According to r2SCAN shifted to the HSE06 gap, kyawthuite (bismuth antimonate) has a static refractive index n(0) of 2.14, an electronic part of the relative permittivity (ε$_{el}$) of 4.57, an index of refraction at 589 nm of 2.19, a birefringence Δn at long wavelengths of 0.070, a birefringence at 589 nm of 0.076 and a V-number of 29.

According to r2SCAN+U shifted to the HSE06 gap, monoclinic vanadium oxide V$_5$O$_{12}$ in C2, No. 5 has a static refractive index n(0) of 2.50, an electronic part of the relative permittivity (ε$_{el}$) of 6.24, an index of refraction at 589 nm of 3.26, a birefringence Δn at long wavelengths of 0.141, a birefringence at 589 nm of 1.489 and an energy at which direct absorption first reaches 1 per micrometre of 2.03 eV.

According to r2SCAN+rVV10 shifted to the HSE06 gap, monoclinic LiTlHPO$_3$ in C2, No. 5 has a static refractive index n(0) of 1.85, an electronic part of the relative permittivity (ε$_{el}$) of 3.44, an index of refraction at 589 nm of 1.90, a birefringence Δn at long wavelengths of 0.034, a birefringence at 589 nm of 0.042 and a V-number of 28.

At the r2SCAN shifted to the HSE06 gap+SOC level, orthorhombic cesium rubidium iodide Cs$_4$RbI$_5$ in Immm, No. 71 shows a static refractive index n(0) of 1.70, an electronic part of the relative permittivity (ε$_{el}$) of 2.89, an index of refraction at 589 nm of 1.74, a birefringence Δn at long wavelengths of 0.001, a birefringence at 589 nm of 0.001 and a V-number of 26.

At the r2SCAN shifted to the HSE06 gap level, orthorhombic lithium actinium vanadium nitride LiAcVN$_3$ in Cmcm, No. 63 shows a static refractive index n(0) of 3.00, an electronic part of the relative permittivity (ε$_{el}$) of 8.97, an index of refraction at 589 nm of 3.38, a birefringence Δn at long wavelengths of 0.427, a birefringence at 589 nm of 0.570 and an energy at which direct absorption first reaches 1 per micrometre of 1.76 eV.

According to r2SCAN shifted to the HSE06 gap, orthorhombic HoSeF in Pnma, No. 62 has a static refractive index n(0) of 2.19, an electronic part of the relative permittivity (ε$_{el}$) of 4.78, an index of refraction at 589 nm of 2.28, a birefringence Δn at long wavelengths of 0.223, a birefringence at 589 nm of 0.267 and a V-number of 17.

According to r2SCAN+rVV10 shifted to the HSE06 gap, CsPaS3 in Pm-3m has a static refractive index n(0) of 2.63, an electronic part of the relative permittivity (ε$_{el}$) of 6.93, an index of refraction at 589 nm of 3.87, an energy at which direct absorption first reaches 1 per micrometre of 2.09 eV, a computed optical absorption onset relative to E$_g$ of 0.00 eV and an energy at which direct absorption first reaches 10 per micrometre of 2.15 eV.

According to r2SCAN+U shifted to the HSE06 gap, monoclinic Ba$_2$CuZnCr$_2$F$_{14}$ in C2/c, No. 15 has a static refractive index n(0) of 1.54, an electronic part of the relative permittivity (ε$_{el}$) of 2.39, an index of refraction at 589 nm of 1.55, a birefringence Δn at long wavelengths of 0.017, a birefringence at 589 nm of 0.018 and a V-number of 74.

At the r2SCAN+rVV10 shifted to the HSE06 gap level, monoclinic C$_{12}$H$_{14}$N$_8$S$_2$ in C2/c, No. 15 shows a static refractive index n(0) of 1.80, an electronic part of the relative permittivity (ε$_{el}$) of 3.22, an index of refraction at 589 nm of 1.84, a birefringence Δn at long wavelengths of 0.162, a birefringence at 589 nm of 0.172 and a V-number of 28.

At the r2SCAN shifted to the HSE06 gap level, rhombohedral potassium zinc tin fluoride K$_2$ZnSnF$_6$ in R$\bar{3}$, No. 148 shows a static refractive index n(0) of 1.63, an electronic part of the relative permittivity (ε$_{el}$) of 2.67, an index of refraction at 589 nm of 1.67, a birefringence Δn at long wavelengths of 0.001, a birefringence at 589 nm of 0.007 and a V-number of 25.

At the r2SCAN+rVV10 shifted to the HSE06 gap level, orthorhombic barium bismuth sulfide BaBiS$_3$ in P2$_1$2$_1$2$_1$, No. 19 shows a static refractive index n(0) of 2.75, an electronic part of the relative permittivity (ε$_{el}$) of 7.54, an index of refraction at 589 nm of 3.25, a birefringence Δn at long wavelengths of 0.204, a birefringence at 589 nm of 0.593 and an energy at which direct absorption first reaches 1 per micrometre of 2.14 eV.

According to r2SCAN+rVV10 shifted to the HSE06 gap, triclinic As$_2$OS$_2$ in P$\bar{1}$, No. 2 has a static refractive index n(0) of 2.66, an electronic part of the relative permittivity (ε$_{el}$) of 7.05, an index of refraction at 589 nm of 2.89, a birefringence Δn at long wavelengths of 0.266, a birefringence at 589 nm of 0.312 and an energy at which direct absorption first reaches 1 per micrometre of 2.47 eV.

At the r2SCAN+rVV10 shifted to the HSE06 gap level, triclinic C$_{28}$H$_{12}$F$_4$I$_2$N$_2$ in P$\bar{1}$, No. 2 shows a static refractive index n(0) of 2.05, an electronic part of the relative permittivity (ε$_{el}$) of 4.19, an index of refraction at 589 nm of 2.25, a birefringence Δn at long wavelengths of 0.808, a birefringence at 589 nm of 1.176 and an energy at which direct absorption first reaches 1 per micrometre of 2.53 eV.

At the r2SCAN+rVV10 shifted to the HSE06 gap level, triclinic C$_{14}$H$_{28}$N$_2$O$_6$ in P$\bar{1}$, No. 2 shows a static refractive index n(0) of 1.58, an electronic part of the relative permittivity (ε$_{el}$) of 2.48, an index of refraction at 589 nm of 1.59, a birefringence Δn at long wavelengths of 0.069, a birefringence at 589 nm of 0.073 and a V-number of 70.

At the r2SCAN+rVV10 shifted to the HSE06 gap level, trigonal Fr$_3$H$_2$I in P$\bar{3}$m1, No. 164 shows a static refractive index n(0) of 1.78, an electronic part of the relative permittivity (ε$_{el}$) of 3.16, an index of refraction at 589 nm of 1.84, a birefringence Δn at long wavelengths of 0.024, a birefringence at 589 nm of 0.030 and a V-number of 17.

At the r2SCAN shifted to the HSE06 gap level, tetragonal potassium sodium scandium fluoride K$_2$NaScF$_6$ in I4/m, No. 87 shows a static refractive index n(0) of 1.43, an electronic part of the relative permittivity (ε$_{el}$) of 2.03, an index of refraction at 589 nm of 1.43, a birefringence Δn at long wavelengths of 0.002, a birefringence at 589 nm of 0.002 and a V-number of 91.

According to r2SCAN+U shifted to the HSE06 gap, triclinic MnCr$_3$(PO$_4$)$_6$ in P1, No. 1 has a static refractive index n(0) of 3.03, an electronic part of the relative permittivity (ε$_{el}$) of 9.15, an index of refraction at 589 nm of 1.66, a birefringence Δn at long wavelengths of 0.257, a birefringence at 589 nm of 0.542 and an energy at which direct absorption first reaches 1 per micrometre of 1.14 eV.

According to r2SCAN+rVV10 shifted to the HSE06 gap, rhombohedral Sn$_3$TeS$_8$ in R$\bar{3}$m, No. 166 has a static refractive index n(0) of 3.00, an electronic part of the relative permittivity (ε$_{el}$) of 9.01, an index of refraction at 589 nm of 3.34, a birefringence Δn at long wavelengths of 0.338, a birefringence at 589 nm of 0.356 and an energy at which direct absorption first reaches 1 per micrometre of 1.89 eV.

At the r2SCAN shifted to the HSE06 gap level, monoclinic barium lanthanum niobium oxide Ba$_2$LaNbO$_6$ in C2/m, No. 12 shows a static refractive index n(0) of 2.06, an electronic part of the relative permittivity (ε$_{el}$) of 4.25, an index of refraction at 589 nm of 2.11, a birefringence Δn at long wavelengths of 0.020, a birefringence at 589 nm of 0.022 and a V-number of 31.

At the r2SCAN shifted to the HSE06 gap level, cristobalite-type phosphorus oxynitride in I2$_1$2$_1$2$_1$, No. 24 shows a static refractive index n(0) of 1.73, an electronic part of the relative permittivity (ε$_{el}$) of 2.98, an index of refraction at 589 nm of 1.75, a birefringence Δn at long wavelengths of 0.098, a birefringence at 589 nm of 0.107 and a V-number of 59.

At the r2SCAN+U shifted to the HSE06 gap level, orthorhombic BaLa$_3$Cr$_3$TiO$_{12}$ in Pmmm, No. 47 shows a static refractive index n(0) of 2.26, an electronic part of the relative permittivity (ε$_{el}$) of 5.09, an index of refraction at 589 nm of 2.33, a birefringence Δn at long wavelengths of 0.023, a birefringence at 589 nm of 0.033 and a V-number of 22.

At the r2SCAN shifted to the HSE06 gap+SOC level, orthorhombic Fr$_4$IBr$_3$ in Cmmm, No. 65 shows a static refractive index n(0) of 1.68, an electronic part of the relative permittivity (ε$_{el}$) of 2.82, an index of refraction at 589 nm of 1.71, a birefringence Δn at long wavelengths of 0.001, a birefringence at 589 nm of 0.001 and a V-number of 31.

According to r2SCAN shifted to the HSE06 gap+SOC, Na2YBiS4 in P2/m has a static refractive index n(0) of 2.60, an electronic part of the relative permittivity (ε$_{el}$) of 6.74, an index of refraction at 589 nm of 2.91, a birefringence Δn at long wavelengths of 0.215, a birefringence at 589 nm of 0.335 and an energy at which direct absorption first reaches 1 per micrometre of 2.41 eV.

At the r2SCAN shifted to the HSE06 gap level, monoclinic calcium gallium tantalum oxide Ca$_2$GaTaO$_6$ in C2/m, No. 12 shows a static refractive index n(0) of 1.99, an electronic part of the relative permittivity (ε$_{el}$) of 3.96, an index of refraction at 589 nm of 2.03, a birefringence Δn at long wavelengths of 0.021, a birefringence at 589 nm of 0.021 and a V-number of 40.

At the r2SCAN shifted to the HSE06 gap level, tetragonal lithium hexafluorotitanate in P4$_2$/mnm, No. 136 shows a static refractive index n(0) of 1.55, an electronic part of the relative permittivity (ε$_{el}$) of 2.41, an index of refraction at 589 nm of 1.57, a birefringence Δn at long wavelengths of 0.028, a birefringence at 589 nm of 0.029 and a V-number of 50.

According to r2SCAN shifted to the HSE06 gap, orthorhombic potassium pentafluorotellurate in Pbcm, No. 57 has a static refractive index n(0) of 1.51, an electronic part of the relative permittivity (ε$_{el}$) of 2.27, an index of refraction at 589 nm of 1.52, a birefringence Δn at long wavelengths of 0.050, a birefringence at 589 nm of 0.053 and a V-number of 51.

At the r2SCAN+rVV10 shifted to the HSE06 gap level, triclinic C$_{32}$H$_{34}$B$_2$N$_4$O$_4$ in P$\bar{1}$, No. 2 shows a static refractive index n(0) of 1.88, an electronic part of the relative permittivity (ε$_{el}$) of 3.54, an index of refraction at 589 nm of 2.04, a birefringence Δn at long wavelengths of 0.627, a birefringence at 589 nm of 0.999 and an energy at which direct absorption first reaches 1 per micrometre of 2.03 eV.

According to r2SCAN+U shifted to the HSE06 gap, triclinic BaV$_3$(BO$_3$)$_4$ in P1, No. 1 has a static refractive index n(0) of 2.27, an electronic part of the relative permittivity (ε$_{el}$) of 5.16, an index of refraction at 589 nm of 1.57, a birefringence Δn at long wavelengths of 0.299, a birefringence at 589 nm of 0.632 and an energy at which direct absorption first reaches 1 per micrometre of 1.30 eV.

According to r2SCAN shifted to the HSE06 gap, YMo2SbO9 in C2/c has a static refractive index n(0) of 2.04, an electronic part of the relative permittivity (ε$_{el}$) of 4.16, an index of refraction at 589 nm of 2.10, a birefringence Δn at long wavelengths of 0.034, a birefringence at 589 nm of 0.040 and a V-number of 24.

At the r2SCAN+rVV10 shifted to the HSE06 gap level, UBa2Cs2S6 in C2/m, No. 12 shows a static refractive index n(0) of 2.08, an electronic part of the relative permittivity (ε$_{el}$) of 4.32, an index of refraction at 589 nm of 2.23, a birefringence Δn at long wavelengths of 0.088, a birefringence at 589 nm of 0.129 and an energy at which direct absorption first reaches 1 per micrometre of 2.79 eV.

According to r2SCAN+rVV10 shifted to the HSE06 gap, trigonal NaSnSbTe$_3$ in P3m1, No. 156 has a static refractive index n(0) of 4.64, an electronic part of the relative permittivity (ε$_{el}$) of 21.5, an index of refraction at 589 nm of 5.73, a birefringence Δn at long wavelengths of 0.576, a birefringence at 589 nm of 0.146 and an energy at which direct absorption first reaches 1 per micrometre of 0.95 eV.

At the r2SCAN+rVV10 shifted to the HSE06 gap level, triclinic C$_{12}$H$_{12}$BIN$_2$O$_3$ in P$\bar{1}$, No. 2 shows a static refractive index n(0) of 1.81, an electronic part of the relative permittivity (ε$_{el}$) of 3.28, an index of refraction at 589 nm of 1.86, a birefringence Δn at long wavelengths of 0.440, a birefringence at 589 nm of 0.495 and a V-number of 21.